Cd₂As₃I [C2/c] was studied in r²SCAN, of the electrons alone, at long wavelengths, where its double refraction equals 0.132 and its refr. index equals 3.187. Within r²SCAN+rVV10, from the Fermi surface, YZn₆Ga₂ [P4/mmm] is found to have a mean plasma frequency of 5.85 eV. TiGe₂O₆ [R3] was studied in r²SCAN+rVV10, where its atomic volume equals 10 Å³ per atom. Within r²SCAN, PbGeO₃ (lead metagermanate) [R3̄] is found to have a net magnetic moment μ of 0.0 μ_B/atom.